According to PBE0-D3(BJ)/SMD//B3LYP-D4, the Ge-Ge bond scission of the native-oxide-covered Ge model cluster Ge(OGeH3)3-GeH3 by HF2⁻ in water (3 additional explicit water molecules, 1 M etchant, associative mechanism) (remark: this method missed its lab check; rough, as its top isn't a saddle; ωB97M-V's barriers for Ge and SiGe are far above those from measured etch rates) has a Gibbs energy barrier at 25 °C (largest rise from the reactants or any minimum reached first) of 146.5 kJ/mol and a log10 of the Eyring rate per bond in s⁻¹ (25 °C, 1 mol/L of etchant) of -12.9. At the r2SCAN+rVV10 level, a 6-layer stack of MoS2 in AbA BcB AbA BcB CaC AbA stacking (sites lettered from the bottom, anions in capitals) shows a lattice constant (fixed at the lone layer's) of 3.171 Å, an electrostatic potential step (vacuum above minus below) of -167.1 mV and an out-of-plane 2D polarization (positive upward) of -1.48 pC/m. According to HSE06, an aluminum–potassium defect pair (Al(Si)–K(i)) in α-quartz silica (P3_221) (lowest-energy structure taken separately for each charge) (remark: the supercell may bias an open shell's anisotropy; depends on the cell's size; not checked against measurements) has a lowest principal value of the elastic dipole (positive if it expands the crystal) (charge +1, Fermi level at the valence band top) of 0.2 eV, a middle principal value of the elastic dipole (positive if it expands the crystal) (charge +1, Fermi level at the valence band top) of 8.3 eV and a highest principal value of the elastic dipole (positive if it expands the crystal) (charge +1, Fermi level at the valence band top) of 15.7 eV. At the LAK on r2SCAN geometries level, a Ga atom (bonded to 4 O at 1.81 to 1.87 Å) in a-InGaZnO (In:Ga:Zn = 1:3:6) (quenched structure 8, no defects) (remark: such values missed their lab check; a learned potential made the glass) shows a quadrupole coupling C_Q of ⁷¹Ga of 18.0 MHz.